Computed values

Task: estimate the DFT (r2SCAN) result for lead substituting for gallium (Pb(Ga)) in Fe3 Ga1 Ta2 (P63/mmc) (substituted fraction x = 1/6).
Answer: DOS near E_F (about ±0.4 eV) 0.698 states/eV per atom, spin polarisation near the Fermi level 44.33 %, total magnetic moment per cell 32.34 μ_B and maximum local spin moment 2.172 μ_B

Q: What does hybrid DFT (HSE06) give for Sn1 Ti2 Zn1 (P4/mmm)?
A: The DOS near E_F (about ±0.4 eV) is 0.514 states/eV per atom.